{"formula": "AsCdPSn", "sg": "#24", "case": "n-type conduction", "xc": "r²SCAN with spin–orbit coupling", "remark": "The undoped crystal's own electrons and holes change the coefficient by 10 μV/K or more up to 10¹⁸ per cm³ at 900 K, and the second set's often at heavier doping and lower temperature too. Those values hang on the gap, and on giving electrons and holes the same relaxation time. r2SCAN usually makes a gap too narrow. HSE06 gives these bands a gap of 0.75 eV", "maximum PF/τ at 300 K [×10¹⁰ W/(m K² s)]": 0.73, "maximum PF/τ at 600 K [×10¹⁰ W/(m K² s)]": 2.1, "maximum PF/τ at 900 K [×10¹⁰ W/(m K² s)]": 5.1}
{"formula": "MgTe2O5", "sg": "Pbcn", "xc": "r²SCAN", "one-dimensional rms displacement of Mg atoms at 298 K [angstrom]": 0.086, "one-dimensional rms displacement of Te atoms at 298 K [angstrom]": 0.080, "one-dimensional rms displacement of O atoms at 298 K [angstrom]": 0.107}
{"formula": "AlBaGe", "sg": "#187", "xc": "r²SCAN", "direction-averaged coefficient of linear thermal expansion (CLTE) at 300 K [×10⁻⁶ K⁻¹]": 19.3, "thermodynamic Gruneisen parameter (300 K)": 1.92, "rate of pressure rise with temperature at constant volume at 300 K [MPa/K]": 2.7, "zero-point volume expansion [% of volume]": 0.47, "300 K volume [Å^3/atom]": 29.01, "density at 300 K [g/cm³]": 4.52}
{"formula": "linzhiite (FeSi₂)", "xc": "r²SCAN", "thermal expansion coefficient along the a axis at 300 K [×10⁻⁶ K⁻¹]": 18.3, "α_b (300 K) [×10⁻⁶ K⁻¹]": 18.3, "coefficient of thermal expansion (CTE) in the c direction at 300 K [×10⁻⁶ K⁻¹]": 2.0, "experiment": "FeSi2 (Cmce): linear thermal expansion coefficient = 6.7 10⁻⁶/K (298 K)"}
{"formula": "Co₂F₆Ni", "sg": "#136", "case": "at a temperature of 600 K", "xc": "r²SCAN+U", "κ_ph [W/(m·K)]": 5.1, "κ_L (isotopically pure) [W/(m·K)]": 5.1, "lattice thermal conductivity of a polycrystal with 100 nm grains [W/(m·K)]": 4.3, "lattice component of thermal diffusivity [mm²/s]": 1.5, "heat capacity at constant volume (C_v) [MJ/(m³ K)]": 3.45, "heat-capacity-weighted mean anharmonic linewidth relative to frequency (%)": 4.9}
{"formula": "Ba2V2O5", "sg": "P4/mmm", "xc": "r²SCAN+U", "remark": "has imaginary modes; without LO-TO splitting", "highest Γ-point phonon frequency [cm-1]": 613}
{"formula": "La₂O₂Te", "sg": "#194", "case": "at a temperature of 300 K", "xc": "r²SCAN", "cubic force at classical thermal amplitudes (% of harmonic)": 15, "four-phonon share of heat-carrying phonon scattering in per cent": 5, "coherence contribution to lattice thermal conductivity in percent": 2}
{"formula": "As₆O₂₄SrZr₄", "sg": "#148", "xc": "r²SCAN", "highest polar longitudinal optical phonon frequency [cm-1]": 1024}
{"formula": "IrMgTb₄", "sg": "#216", "xc": "r²SCAN", "superconducting gap parameter Δ without local 4f moments [meV]": 0.10, "London penetration depth λ_L without 4f magnetic moments [nm]": 140, "coherence length ξ neglecting 4f moments [nm]": 270, "phonon-enhanced Sommerfeld coefficient [mJ/(K² mol of formula units)]": 17, "electronic density of states N(E_F) for both spin directions [per eV per atom]": 0.79, "unscreened plasma energy ħω_pl [eV]": 1.7}
{"formula": "BaSn", "sg": "#63", "xc": "r²SCAN", "Tc with μ* = 0.10 [K]": 0.00, "Tc with μ* = 0.16 [K]": 0.00}
{"formula": "ZrFe6Ge6", "sg": "P6/mmm", "xc": "r²SCAN", "relative change in cell parameter a (%) for a relative volume change of 1%": 0.35, "percentage change in lattice constant c for a volume change of 1%": 0.29}
{"formula": "Ag₂CaTe₂", "sg": "#164", "case": "n-type conduction", "xc": "r²SCAN with spin–orbit coupling", "Seebeck coefficient S at T = 900 K and doping concentration 1e+18 cm⁻³ [μV K⁻¹]": -416, "Seebeck coefficient S at T = 900 K and doping concentration 1e+19 cm⁻³ [μV K⁻¹]": -228, "Seebeck coefficient S at T = 900 K and doping concentration 1e+20 cm⁻³ [μV K⁻¹]": -98}
{"formula": "LiCaSb", "sg": "Pnma", "xc": "HSE06 with spin–orbit coupling", "σ/τ (undoped, 600 K) [×10¹⁸ per Ω m s]": 0.00018, "σ/τ (undoped, 900 K) [×10¹⁸ per Ω m s]": 0.010}
{"formula": "CsO₂Sb", "sg": "#15", "xc": "r²SCAN", "V/N [Å^3/atom]": 24.1}
{"formula": "Ge₃Sc₅", "sg": "#193", "xc": "r²SCAN", "phonon free energy at 50 K [meV per atom]": 34, "phonon free energy at 100 K [meV per atom]": 31, "phonon free energy at 200 K [meV per atom]": 15, "phonon free energy at 298 K [meV per atom]": -11, "phonon free energy at 600 K [meV per atom]": -136, "phonon free energy at 1000 K [meV per atom]": -360}
{"formula": "C₄H₅FO₂", "sg": "#14", "xc": "r²SCAN+rVV10", "phonon free energy at 50 K [meV per atom]": 201, "phonon free energy at 100 K [meV per atom]": 199, "phonon free energy at 200 K [meV per atom]": 192, "phonon free energy at 298 K [meV per atom]": 180, "phonon free energy at 600 K [meV per atom]": 125, "phonon free energy at 1000 K [meV per atom]": 13}